Simulation summary

Q: What does scalar-relativistic Hartree-Fock give for an isolated Zr⁰–Au⁰ atom pair (lowest-energy spin-unrestricted solution found) (remark: unlike r2SCAN's)?
A: The net number of unpaired spins at a separation of 0.4 Å is 5, the net number of unpaired spins at a separation of 0.45 Å is 5 and the net number of unpaired spins at a separation of 0.8 Å is 3.

Task: estimate the scalar-relativistic r2SCAN result for an isolated Ca⁰–Tc⁰ atom pair (lowest-energy spin-unrestricted solution found).
Answer: net number of unpaired spins at a separation of 1.2 Å 1, net number of unpaired spins at a separation of 1.3 Å 1, net number of unpaired spins at a separation of 1.4 Å 1, net number of unpaired spins at a separation of 1.5 Å 1, net number of unpaired spins at a separation of 1.6 Å 1 and net number of unpaired spins at a separation of 1.8 Å 3